{"formula": "Ti4CoAl7", "sg": "Imm2", "case": "-4.5% biaxial strain in the (001) plane", "xc": "GGA-PBE", "density of states within about 0.4 eV of the Fermi level [states/eV per atom]": 0.564, "energy relative to the unstrained cell [meV/atom]": 51.42, "mean in-plane stress, positive in tension [GPa]": -13.11}
{"formula": "Sn3GeTe8", "sg": "P2/m", "xc": "r²SCAN+rVV10", "density of states within about 0.4 eV of the Fermi level [states/eV per atom]": 0.566}
{"formula": "Zn3S4", "sg": "Fd-3m", "xc": "GGA-PBE", "density of states within about 0.4 eV of the Fermi level [states/eV per atom]": 0.721}
{"formula": "WMo2ReS8", "sg": "P3m1", "case": "-2% biaxial strain in the (0001) plane", "xc": "PBE+D3(BJ)", "density of states within about 0.4 eV of the Fermi level [states/eV per atom]": 0.231, "largest spin moment on one atom [μB]": 0.000, "energy relative to the unstrained cell [meV/atom]": 9.698, "mean in-plane stress, positive in tension [GPa]": -4.702}
{"formula": "Ir5Sn7", "sg": "I4mm", "case": "+3% uniaxial strain along [001], other dimensions held", "xc": "PW91", "remark": "doubtful", "density of states within about 0.4 eV of the Fermi level [states/eV per atom]": 0.386}
{"formula": "ordered Zr0.5Ti0.5V2Si6", "sg": "P2", "case": "+0.75% shear strain between [100] and [010]", "xc": "GGA-PBEsol", "density of states within about 0.4 eV of the Fermi level [states/eV per atom]": 0.365, "energy relative to the unstrained cell [meV/atom]": 0.274, "shear stress [GPa]": 0.890}
{"formula": "ordered PdTe0.5Se1.5", "sg": "Pc", "case": "-1.5% biaxial strain in the (001) plane", "xc": "optB88-vdW", "density of states within about 0.4 eV of the Fermi level [states/eV per atom]": 0.566}
{"formula": "MnZn3", "sg": "P4/mmm", "case": "+1.5% biaxial strain in the (100) plane", "xc": "GGA-PBE", "density of states within about 0.4 eV of the Fermi level [states/eV per atom]": 0.447, "largest spin moment on one atom [μB]": 2.834, "energy relative to the unstrained cell [meV/atom]": 2.906, "mean in-plane stress, positive in tension [GPa]": 2.571, "expt.": "unstrained MnZn3 (α): ordered moment = 2.5 μB (for Mn, neutron diffraction)"}
{"formula": "LiNbS2", "sg": "P-3m1", "xc": "GGA-PBEsol", "density of states within about 0.4 eV of the Fermi level [states/eV per atom]": 0.330, "energy relative to the P63/mmc order [meV/atom]": 287.3}
{"formula": "LiAg2Al", "sg": "Fm-3m", "xc": "GGA-PBEsol", "density of states within about 0.4 eV of the Fermi level [states/eV per atom]": 0.249}
{"formula": "Ti2NbVO8", "sg": "Cmm2", "case": "at 3 GPa", "xc": "r²SCAN", "density of states within about 0.4 eV of the Fermi level [states/eV per atom]": 0.315, "spin polarisation near the Fermi level [%]": 85.43, "largest spin moment on one atom [μB]": 1.567}
{"formula": "InBN2", "sg": "R3", "xc": "DFT-LDA", "density of states within about 0.4 eV of the Fermi level [states/eV per atom]": 0.056}